formula, case, method, remark, "binding energy Eb (neutral defects, isolated defects minus complex) [eV]"
ferroelectric orthorhombic HfO2, Mg_Hf-Mg_Hf pair, HSE06, the host may rearrange around Mg_Hf–Mg_Hf(0); the host may rearrange around Mg_Hf(0), 1.49